Calculated properties

rutile GeO2 (space group P4_2/mnm, tetragonal), O vacancy next to Si substituting for Ge, charge +1, spin 1/2, about C2v symmetry, nucleus: O with 3 Ge at 1.88 to 1.90 Å, 1.88 Å from the atom with the most spin, mean of 2 alike by DFT-HSE06 (remark: this charge is never the stable one) -> ¹⁷O hyperfine coupling (Axx + Ayy + Azz)/3 -25.1 MHz, anisotropic ¹⁷O hyperfine coupling constant b (A∥ = a + 2b) -4.04 MHz, e²qQ/h for ¹⁷O 8.36 MHz, η_EFG 0.06, spin density integrated over the atom's Voronoi cell 0.026 electrons, l = 0 projected spin population in the atom's PAW sphere 0.003 electrons
NbP (space group I4_1md, tetragonal), freestanding (112) thin film (t = 1.09 nm), 10-atomic-layer slab with inequivalent surfaces, ordered N overlayer adsorbed on the Nb-terminated top at a coverage of 3.4 atoms nm⁻², current in the [1-10] direction at 300 K by PBEsol + non-self-consistent spin-orbit coupling on rescaled r2SCAN geometries (remark: not checked against measurements; functionals differ widely on its moments) -> width-normalized ballistic conductance 2.12 G₀/nm, area-specific ballistic conductance G_bal/A 0.152 ×10¹⁵ S/m², (G_bal/A)/(G_bal/A)_bulk 2.35, ratio of electrical conductivity to that of the bulk for a common constant relaxation time 0.760, fraction of the adsorbate-free film's ballistic conductance along the same lattice direction 0.576
RhSi (space group Pnma), Be migration by the vacancy mechanism, on Si's site, paired with a vacancy of Si, axes b < a < c by DFT-r2SCAN (remark: not checked against measurements) -> solute–vacancy binding energy (positive = attractive) 0.09 eV
vacuum-separated ZrO2 (111) slab containing 6 cation planes and constructed from the non-centrosymmetric orthorhombic structure (space group Pca2_1), polar axis c, with 1 × (OH⁻ added on the positive face and H⁺ added on the negative face), doped with 1 Al for Zr and 1 interstitial H per 46 Å² cell, dopants in the middle layers by one-shot HSE06 on r2SCAN+rVV10 orbitals and geometries (remark: not checked against measurements; sensitive to the arrangement of H; the k-mesh can miss a band edge) -> ionization energy at the positive polar face 7.32 eV, ionization energy of the negative polar surface 7.04 eV, EA (positive polar face) 2.00 eV, electron affinity (negative polarization face) 1.71 eV, calculated band gap (counting any surface states) 5.32 eV
m-HfO2, interstitial Cu next to Y substituting for Hf, charge -2, atom: O with 1 Cu at 2.00 Å, 2 Hf at 2.07 to 2.12 Å and 1 Y at 2.31 Å, 2.0 Å from the defect by PBEsol ΔSCF on r2SCAN geometries (remark: such values missed their lab check) -> ΔEB(O 1s) relative to the same site in the perfect lattice -0.75 eV, O 1s core-level shift with respect to the site-averaged pristine bulk value -0.99 eV
diamond cubic Si, substitutional Zn dopant next to a substitutional C dopant, ground-state configuration in each charge state by DFT-r2SCAN -> relaxation volume in charge state -1 with the Fermi level at the valence band maximum -22.6 Å³, Ω_rel for q = -1 with EF at the conduction-band minimum -19.7 Å³, lowest (most negative or least positive) strain derivative of the formation energy among defect orientations, (001) biaxial tension, charge state -1, Fermi level at the valence band maximum 134 meV/%, upper bound over defect orientations of the formation energy change per unit tensile biaxial strain in the (001) plane, charge -1, Fermi level at VBM 192 meV/%, strain derivative of the defect formation energy for uniaxial stress along [110] (tensile strain positive), charge state -1, EF at the VBM, minimum over defect orientations 55 meV/%, max. dE_f/dε over orientations (uniaxial stress ∥ [110], tensile ε > 0, q = -1, EF = E_VBM) 125 meV/%
3C-SiC (space group F-43m), Fe on Si's site, net spin 2 μB at charge +2 and 1 μB at charge +1 by DD-r2SCAN (remark: the spin is unsure; such values missed their lab check) -> vertical emission energy for radiative electron capture at charge state +2 2.04 eV, vertical photoionization energy for electron emission from charge state +1 2.40 eV, vertical luminescence energy for valence-band hole capture, initial defect charge +1 0.20 eV, vertical photoionisation energy for hole release from charge state +2 0.56 eV
Ge-I, substitutional S dopant next to a substitutional Ga dopant, at the measured lattice, charge 0, spin 1/2, about C3v symmetry, nucleus: Ge with 3 Ge at 2.45 to 2.46 Å and 1 S at 2.48 Å, with the most spin, mean of 3 alike by DD-PBE0 on HSE06 geometries (remark: the cell is far too small for this state; sensitive to the k-mesh) -> spin density integrated over the atom's Voronoi cell 0.087 electrons
single-silanol-terminated (101) surface of α-cristobalite SiO2 with a hydroxyl density of 4.9 nm⁻², etch step (*O)SiF3 + HCl(g) + NH3(g) → *OH + NH3(g) + SiClF3(g) (HCl breaking the last Si-O back bond, with NH3 as the proton's relay; once the site has reacted with 2 HF), periodic slab with a lateral area of 1.63 nm² by r2SCAN+rVV10 -> new O-H bond length in the product 0.96 Å
reaction NiCp2(g) + 3 SiH2Cl2(g) → NiSi(s) + 2 CpH(g) + 2 SiHCl3(g) + H2(g) by rev-vdW-DF2 (remark: this method missed its lab check, putting depositions too far uphill) -> electronic reaction energy ΔEr -2.19 eV, ΔrG at 200 °C, pi = 1 bar for every gas -2.58 eV, ΔrG at 300 °C, pi = 1 bar for every gas -2.67 eV, ΔrG at 400 °C, pi = 1 bar for every gas -2.77 eV
diffusion of the Si self-interstitial along the (114)[1-10] symmetric tilt grain boundary in C11b WSi2 by RPBE (remark: not checked against measurements; may depend on the cell's width) -> migration barrier in the easiest direction minus the bulk's, plus the segregation energy -3.65 eV
zinc-blende ZnS(110) with one H2S per outermost Zn, two thirds intact and one third as SH + H, N atom (in C2H8N, which has no bond to the surface; bonded to 2 H and 2 C; donating 2 H bonds to S) of reacted HNMe2 (turned into C2H8N (with H from the slab, with no bond to the surface)), adsorbate coverage of 0.82 per nm² by r2SCAN ΔSCF on r2SCAN+rVV10 geometries (remark: not checked against measurements; the surface is metastable, as it has a lower form; other products may be lower) -> core-level N 1s binding-energy shift relative to N bonded to H and 2 C in gaseous HNMe2 1.88 eV, initial-state part of the N 1s shift (relative to N bonded to H and 2 C in gaseous HNMe2) 3.68 eV, final-state (screening) part of the N 1s shift (relative to N bonded to H and 2 C in gaseous HNMe2) -1.80 eV
rutile TiO2, Ru substituting for Ti, charge +1, spin 3/2, about D2h symmetry, nucleus: O with 1 Ru at 1.93 Å and 2 Ti at 2.00 to 2.02 Å, 1.93 Å from the atom with the most spin, mean of 4 alike by PBEsol on HSE06 geometries -> ¹⁷O hyperfine coupling (Axx + Ayy + Azz)/3 -1.21 MHz, anisotropic ¹⁷O hyperfine coupling constant b (A∥ = a + 2b) 4.70 MHz, e²qQ/h for ¹⁷O -2.89 MHz, spin density integrated over the atom's Voronoi cell 0.175 electrons
wurtzite AlN, interstitial H next to Mg substituting for Al, total magnetic moment 1 μB for q = +1 and 0 μB for q = 0 by DD-r2SCAN -> (+/0) CTL above the VBM 0.59 eV, (+/0) CTL below the CBM 6.05 eV
GaN:Cr (25 cat%), layered hexagonal structure with the layers fixed flat, stress-free, Ga36Cr12N48 SQS supercell, one configuration by r2SCAN+rVV10 (remark: the same calculation in HSE06 missed its lab check; an electronic state is unsure) -> calculated band gap (counting any defect levels) 0.19 eV
reaction Ru(Me-amd)2(CO)2(g) + 5 O2(g) → Ru(s) + 6 CO2(g) + 4 HCN(g) + 7 H2(g), Me-amd: N,N'-dimethylacetamidinate by ωB97M(2) with measured sublimation enthalpies (remark: the same calculation in ωB97M-V missed its lab check) -> ΔrH(298 K) -15.39 eV
clean RuAl(110) surface, ordered monolayer of the carboxylic acid C11H5F17O2 (R-COOH → RCOO* + ½ H2, R = 1H,1H,2H,2H-perfluorodecyl), 3.19 molecules per square nanometre, with 2 in the computational cell by optB88-vdW on rev-vdW-DF2 geometries (remark: not checked against measurements; r2SCAN+rVV10's magnetism here may be an artefact; noisy by about 0.05 eV) -> work function Φ of the uncoated substrate 4.92 eV
reaction of HCl with the zirconium silicate model compound Zr(OSiH3)2(OH)-OSiH3 to break the Zr–O bond under aqueous conditions, 3 additional explicit water molecules, 1 M pre-associated etchant, alternative to the lowest pathway found, incoming group binds to the metal first by r2SCAN-D4/SMD//B3LYP-D4 (remark: this method missed its lab check; the metal has fewer neighbors than in many solids, so may react far more easily than its film; the metal may hold too few waters; ωB97M-V's barriers on metals are below measured ones; forms with a further bridge, which can be much lower, were left out) -> overall free-energy barrier ΔG‡ (25 °C, largest climb from the reactants or any earlier minimum) 94.9 kJ mol⁻¹
a-InGaZnO4 (cooling rate 270 K/ps), O atom (bonded to 2 In and 2 Zn; 2.97 Å from the defect) at an O vacancy with one H 4.0 Å away (charge +1; as H on metal; the missing O was bonded to 1 In and 2 Zn; the metals nearest to the vacant site are Zn at 1.8 Å, In at 2.2 Å, Zn at 2.3 Å, In at 2.8 Å and Ga at 3.1 Å) by HSE06 on r2SCAN geometries (remark: such values missed their lab check; a learned potential made the glass; includes a lasting rearrangement of the glass) -> oxygen-17 quadrupolar coupling C_Q 1.97 MHz
gaseous VCl3(NHtBu)⁻, triplet, anion of: (tert-butylamido)trichlorovanadium by ωB97X-D3(BJ) -> V Hirshfeld charge 0.26 e, algebraically smallest Hirshfeld charge of an individual chlorine atom -0.36 e, most positive Cl net atomic charge by Hirshfeld partitioning -0.33 e, summed Hirshfeld atomic charges of the tert-butylamido ligand -0.22 e, Hirshfeld Nα − Nβ for the V atom 1.83, minimum Hirshfeld spin population on any Cl atom 0.04
TS of H3O⁺-assisted aqueous acid hydrolysis of the Ga–N bond in the GaCl2(H2O)–NHGa(OH)2(H2O) cluster model of GaN, 3 further explicit waters, etchant at 1 mol/L, hydrolysis; at this point: Ga-N breaks by ωB97M-V/SMD//B3LYP-D4 -> Ga-N Wiberg bond order (bond to the leaving group) 0.06, IAO charge on the central Ga atom 1.05 e, IAO charge on the leaving N -0.99 e
a-GaZnO (Ga:Zn = 1:1), O atom (bonded to 1 Ga and 3 Zn; 3.31 Å from the defect) at interstitial H (charge -1; as a hydroxyl; nearest metals Zn at 2.2 Å, Ga at 2.5 Å, Zn at 2.5 Å, Zn at 2.7 Å and Ga at 3.0 Å) by LAK on r2SCAN geometries (remark: such values missed their lab check; a learned potential made the glass; metals trap two of the electrons) -> oxygen-17 quadrupolar coupling C_Q -2.69 MHz
zircon-type HfSiO4, vanadium substituting for Hf by DD-RSH-CAM (remark: this method missed its lab check on levels) -> luminescence band width at room temperature for capture of a hole by the defect with charge -2 0.76 eV
a-InGaO (In:Ga = 1:5), Ga atom (bonded to 4 O; 3.97 Å from the defect) at an O vacancy (charge +2; the missing O was bonded to 3 Ga; nearest metals Ga at 1.4 Å, Ga at 2.2 Å, Ga at 2.4 Å, Ga at 3.4 Å and Ga at 3.5 Å) by LAK on r2SCAN geometries (remark: such values missed their lab check; a learned potential made the glass; the structure isn't a minimum in HSE06; includes a lasting rearrangement of the glass; the sign means little, as η is near 1) -> ⁷¹Ga QCC (C_Q) -15.8 MHz
an extra Be atom in amorphous Ta75Si25, relaxed from the largest voids, mean over sites by DFT-r2SCAN (remark: a learned potential made the glass) -> m_Be at the transition state (TS) of the lowest-barrier hop 0 μ_B, distance from Be to its nearest atom at the easiest hop's saddle 2.23 Å
single Ge adatom on the Re(0001) surface by RPBE (remark: not checked against measurements) -> adsorption energy referenced to the isolated gas-phase atom (negative if bound) -4.083 eV
V_O–S pair near the amorphous Al2O3/β-Ga2O3(-201) heterointerface, 1.1 angstroms inside the Al2O3 (amorphous) from interface 1 by TASK (remark: one site in one model; one charge is only metastable; the glass itself may hold the carrier; includes a wider rearrangement of the stack; the same calculation in HSE06 missed its lab check) -> (+3/+2) trap energy level above the β-Ga2O3 valence band (ET − EV) 0.14 eV
zinc-blende BP, interstitial As, net charge +1 per defect, number density 1 x 10^20/cm^3, scattering by free charge carriers excluded by r2SCAN + T-matrix and Boltzmann transport (remark: this method missed its lab check on dopants that give free carriers) -> lattice thermal conductivity (T = 300 K, boundary mean free path Λb = 20 nm) 24.1 W/mK, lattice thermal conductivity (T = 300 K, boundary mean free path Λb = 100 nm) 46.3 W/mK, lattice thermal conductivity (T = 300 K, boundary mean free path Λb = 1000 nm) 65.0 W/mK
gaseous Al2(C17H32N3)2(OMe)2(Me)2 in the saturated vapor over solid Al2(C17H32N3)2(OMe)2(Me)2 (C17H32N3 has SMILES CCN(CC)C(=NC1CCCCC1)[N-]C1CCCCC1), molecular crystal, space group C2/c, 2 formula units per primitive cell by rev-vdW-DF2 (remark: this method missed its lab check on differences between like compounds; melting and decomposition are ignored; this method overstates metal-organics' vapor pressures, on average over tenfold; this functional's sublimation energies depend on the pseudopotentials) -> vapour-phase mole fraction at the temperature where the vapour pressure reaches 1 Torr 0.0024
aqueous cleavage of the Ge-Ge bond of GeH2-Ge on an edge of a ten-atom cage cut from germanium and capped with H, as on a (100) face (a cluster model of germanium) by F⁻, 3 extra explicit H2O, [etchant] = 1 M, direct route, no adduct by ωB97M-V/SMD//B3LYP-D4 (remark: this method missed its lab check) -> relative Gibbs energy of the pre-reactive complex (25 °C, separated reactants as zero) 29.9 kJ mol⁻¹, relative Gibbs free energy of INT1 vs. separated reactants (bond cleaved, new group bound to the central atom, 25 °C) 128.2 kJ mol⁻¹, Gibbs free energy of the second intermediate (bond cleaved, new group on the central atom) relative to the separated reactants at 25 °C 130.2 kJ mol⁻¹, Gibbs energy of the third activated complex (breaking of the Ge-F bond and transfer of H) minus that of the separated reactants at 25 °C 154.9 kJ mol⁻¹, relative Gibbs energy of the post-reaction complex (25 °C, separated reactants as zero) 84.2 kJ mol⁻¹
GaN (10-10) slab with every top Ga bonded to one OH and every top N to one H, plus 6.1 adsorbed HCl per nm², lateral cell area of 0.99 nm² by r2SCAN+rVV10 (remark: a rebuilt layer, which a real surface needn't reach) -> mean net atomic charge (Bader) before modification, surface Ga that gains 1 added Cl neighbors 1.75 e, mean Bader charge of surface Ga bonded to 1 added Cl, after modification 1.68 e, average initial length of the Ga–N back bonds left unbroken by the modification, for surface Ga atoms that bond to 1 added Cl 1.946 Å, dbb(Ga–N), mean over intact back bonds, after modification, surface Ga bonded to 1 added Cl 1.925 Å
gas-phase dissociative electron attachment e⁻ + Hf(SiH3)(NMe2)3 → Hf(SiH3)(NMe2)2 + NMe2⁻ by B2GP-PLYP-D3(BJ)//ωB97X-D3(BJ) (remark: not checked against measurements) -> 0 K thermochemical limit for the reaction 4.05 eV